DFT results

Task: estimate the DFT-PBEsol result for MoNiRu2 [P-6m2, hexagonal] (pressure: 6 GPa).
Answer: product of resistivity and electron mean free path in the ab plane 5.313 10⁻¹⁶ Ω m² and out-of-plane (c-axis) ρλ product 6.155 10⁻¹⁶ Ω m²

Task: estimate the DFT-PBEsol result for O4ScV [P2/c, monoclinic] (remark: doubtful: two programs disagree under PBEsol).
Answer: static dielectric constant 42.5